formula & case & functional & remark & defect level (+5/+4) above E_V of a-InGaZnO4 [eV] \\
\hline
an O vacancy with added N near the interface of amorphous SiO2 on amorphous InGaZnO4 (model 2) & 6.6 Å into the amorphous InGaZnO4 from interface 1 & HISS & one site in one model; the passivant doesn't stay bonded at the defect; the defect moves or rebonds away from this site; includes a wider rearrangement of the stack; an unsure charge correction; the same calculation in HSE06 missed its lab check & 1.26 \\